DFT results

According to r²SCAN+rVV10, the etch step (*Ge)Ge(OH)3 + H2O(g) + NH3(g) → *GeH + Ge(OH)4(g) + NH3(g) (H2O breaking the last Ge-Ge back bond, with NH3 as the proton's relay; once the site has reacted with 2 H2O) on Ge(100)-(2×1), with one H on each dimer atom (1.28 nm² cell) (remark: its k-points omit Γ, so the gap may be too wide) has a computed initial thin-slab band gap including surface states of 1.49 eV. According to rev-vdW-DF2, NH adsorbed on Al/Co-terminated CoAl(110) precovered with 6.6 Al(CH3) per nm² (0.91 nm² cell) (remark: this method missed its lab check on clean surfaces; an adsorbed state may be short-lived) has an E_f (vs. NH₃(g), H₂(g)) of 0.09 eV and a ΔΔE_ads vs. clean surface (positive = weaker binding) of 0.60 eV.